1. Zr2MoRh in Fm-3m: PBEsol enthalpy of formation -0.44 eV per atom
2. (100)-oriented In3PAs2 surface in Imm2, film thickness 8.5 Å: HSE06 EA 3.73 eV
3. ordered GaTe0.625Se0.25S0.125 in Pm: N12 (remark: doubtful: it includes the strain energy of another functional's geometry) ΔE_mix vs. Pm Ga8Te5Se3 and Pm Ga8Te5S3 1.163 meV per atom
4. Cu8In in I4/mmm: PBEsol enthalpy of formation 0.02 eV per atom